Te in place of Si at the interface of C49-TiSi2(131) on Si(111), 1.3×10¹⁴ per cm² / r2SCAN (remark: the reference site may not be converged; an idealized interface; this method failed its lab check) / impurity energy at the interface relative to the Si interior: -2.15 eV / segregation energy E$_{seg}$ referenced to C49-TiSi$_{2}$ bulk (negative = favors interface): -2.33 eV / energy of the impurity in bulk C49-TiSi$_{2}$ with respect to bulk silicon: 0.19 eV